Simulation summary

At the GGA-PBEsol level, In$_{4}$Al$_{4}$P$_{6}$SbAs (Cm) shows a mixing enthalpy with respect to R3m In$_{2}$Al$_{2}$P$_{3}$Sb and R3m In$_{2}$Al$_{2}$P$_{3}$As of 2.616 meV per atom.